Compound & Symmetry & Method & Result \\
\hline
ZnAg2Mg4 & R-3m, No. 166 & r2SCAN & silver electric field gradient (Vzz) -0.41 ×10²¹ V/m²; η of the EFG at Ag 0.00; zinc electric field gradient (Vzz) 0.26 ×10²¹ V/m²; η of the EFG at Zn 0.00; magnitude of the Zn quadrupole coupling constant 0.781 MHz; highest nuclear quadrupole resonance frequency of zinc 0.234 MHz \\
Al2Ca3Ge2 & Immm, No. 71 & r2SCAN & aluminum electric field gradient (Vzz) -1.38 ×10²¹ V/m²; η of the EFG at Al 0.58; magnitude of the Al quadrupole coupling constant 4.88 MHz; highest nuclear quadrupole resonance frequency of aluminum 1.38 MHz; germanium electric field gradient (Vzz) 1.15 ×10²¹ V/m²; η of the EFG at Ge 0.22 \\